Computed values

compound, symmetry, method, Reuss bulk modulus at room temperature from a machine-learning interatomic potential [GPa], measured
SnNb4C2As, P-6m2, "PET-OMAD, Reuss's bound at 300 K (on a structure that the potential relaxed and DFT didn't)", 164, -
Dy2NiAs2, P63/mmc, "PET-OMat, Reuss's bound at 300 K (on a structure that the potential relaxed and DFT didn't)", 90, -
2H-NbLiS2, P63/mmc, "PET-OMAD, Reuss's bound at 300 K (on a structure that the potential relaxed and DFT didn't)", 74, -
PrMgAu2 intermetallic, P63/mmc, "a learned potential, Reuss's bound at 300 K, on a structure that the potential relaxed and DFT didn't", 85.5, -
LiNi2FeO4, I4/mmm, "a learned potential, Reuss's bound at 300 K, on a structure that the potential relaxed and DFT didn't", 176.1, -
PbLa4I5, C2/m, "PET-MAD, Reuss's bound at 300 K, on a structure that the potential relaxed and DFT didn't", 21.6, -
Tb2RhSi3, Fmmm, "a learned potential, Reuss's bound at 300 K, on a structure that the potential relaxed and DFT didn't", 108.6, -
yttrium palladium hydride Y2Pd2H, P4/mmm, "a learned potential, Reuss's bound at 300 K, on a structure that the potential relaxed and DFT didn't", 95.9, -
holmium palladium germanide HoPd7Ge2, I4/mmm, "a learned potential, Reuss's bound at 300 K, on a structure that the potential relaxed and DFT didn't", 148.6, -
hafnium zirconium iridium hydride Hf2Zr3Ir3H, P63/mcm, "a learned potential, Reuss's bound at 300 K, on a structure that the potential relaxed and DFT didn't", 171.3, -
PrNi2As2, I4/mmm, "a learned potential, Reuss's bound at 300 K, on a structure that the potential relaxed and DFT didn't", 121.4, -
Ca2MgNi3N3, P-62m, "a learned potential, Reuss's bound at 300 K, on a structure that the potential relaxed and DFT didn't", 77.8, -
Tb2RuIn intermetallic, Fm-3m, "a learned potential, Reuss's bound at 300 K, on a structure that the potential relaxed and DFT didn't", 88.5, -
Zr5Sn3, P63/mcm, "a learned potential, Reuss's bound at 300 K, on a structure that the potential relaxed and DFT didn't", 111.3, -
tungsten rhenium silicide W2ReSi2, P4/mbm, "PET-OMat, Reuss's bound at 300 K (on a structure that the potential relaxed and DFT didn't)", 228, -
Nb5Ga3B, P63/mcm, "a learned potential, Reuss's bound at 300 K, on a structure that the potential relaxed and DFT didn't", 176.5, -
LiHo2Al intermetallic, Fm-3m, "PET-OMat, Reuss's bound at 300 K (on a structure that the potential relaxed and DFT didn't)", 46, -
PrRh2Hg2Tl5 intermetallic, Amm2, "a learned potential, Reuss's bound at 300 K, on a structure that the potential relaxed and DFT didn't", 67.5, -
thorium molybdenum carbide Th2Mo2C3, C2/m, "PET-OMat, Reuss's bound at 300 K, on a structure that the potential relaxed and DFT didn't", 156.3, -
Sr3Mg3CuHg2, P-62m, "a learned potential, Reuss's bound at 300 K, on a structure that the potential relaxed and DFT didn't", 31.1, -
calcium mercury germanide CaHgGe, P-62m, "PET-OMAD, Reuss's bound at 300 K (on a structure that the potential relaxed and DFT didn't)", 55, -
magnesium rhodium germanide MgRh2Ge, Fm-3m, "a learned potential, Reuss's bound at 300 K, on a structure that the potential relaxed and DFT didn't", 176.5, -
ScZr2Sn intermetallic, Cmcm, "a learned potential, Reuss's bound at 300 K, on a structure that the potential relaxed and DFT didn't", 95.8, -
holmium scandium boride HoScB4, Pmmm, "a learned potential, Reuss's bound at 300 K, on a structure that the potential relaxed and DFT didn't", 176.4, -
NiSi2P3, Imm2, "a learned potential, Reuss's bound at 300 K, on a structure that the potential relaxed and DFT didn't", 114.2, -
Ca2NiAg2Zn4, Cm, "PET-OMat, Reuss's bound at 300 K (on a structure that the potential relaxed and DFT didn't)", 58, -
calcite-type FeBO3, R-3c, "a learned potential, Reuss's bound at 300 K, on a structure that the potential relaxed and DFT didn't", 186.7, "bulk modulus 223.5 GPa (trigonal, 298 K, adiabatic, Hill average from measured single-crystal stiffnesses, Brillouin scattering)"
CuIr4Mg2SiB2, P4/mbm, "a learned potential, Reuss's bound at 300 K, on a structure that the potential relaxed and DFT didn't", 214, -
Cu2S, Pbcm, "a learned potential, Reuss's bound at 300 K, on a structure that the potential relaxed and DFT didn't", 38.9, -
zirconium tin silicide Zr5Sn3Si, P63/mcm, "a learned potential, Reuss's bound at 300 K, on a structure that the potential relaxed and DFT didn't", 118.1, -
Cu4PS, P4/mmm, "a learned potential, Reuss's bound at 300 K, on a structure that the potential relaxed and DFT didn't", 98.4, -
scandium niobium tin boride Sc2Nb3Sn3B, P63/mcm, "a learned potential, Reuss's bound at 300 K, on a structure that the potential relaxed and DFT didn't", 111.2, -